Computed values

DFT (PBEsol) run on Hf4N7Ti3 (space group C2/m), +2% uniaxial strain along [010] finished: mean atomic volume = 10.7 A^3/atom
PET-OMAD-S (machine-learned potential) run on BaHf2O6Sr (space group P4/mmm), +1.6% biaxial strain in the (110) plane finished: elastic strain energy = 6.966 meV per atom, ⟨σ∥⟩ (tension positive) = 4.846 GPa
PBE0@PBE run on GeO6Si2 (space group C222), +2% uniaxial strain along [010] finished: theoretical min. direct gap = 7.334 eV
DFT (LDA) run on HfS3Se3Sn2 (space group Cm) (remark: doubtful: the gap is so narrow that the bands may be inverted) finished: electron effective mass = 0.64 mₑ
SevenNet-0 (machine-learned potential) run on ordered NiGe0.4Si0.6 (space group P4/mmm) (remark: doubtful: it relaxed to a cell whose proportions differ from the given one's by over 8%) finished: minimum optical phonon frequency ω_min at the Γ point (imaginary modes negative) = 28.90 cm^-1
HSE06@PBE run on ordered Ge0.25Si0.75O2 (space group C2/m), +1.5% biaxial strain in the (100) plane, other dimensions held finished: theoretical bandgap energy = 5.44 eV
MACE-MPA-0 (machine-learned potential) run on Ca2Cl2O2Zn (space group I4/mmm) finished: elastic constant C44 = 22.81 GPa, νH = 0.303, longitudinal sound speed in the polycrystalline material = 5.391 km/s, transverse sound velocity vt of the polycrystalline aggregate = 2.866 km/s, θD from the mean sound velocity = 373.1 K
DFT (PBEsol) run on LuO7ScSi2 (space group C2), +3.6% biaxial strain in the (100) plane, other dimensions held (remark: doubtful) finished: harmonic average of the effective mass of holes over crystal directions = 3.323 mₑ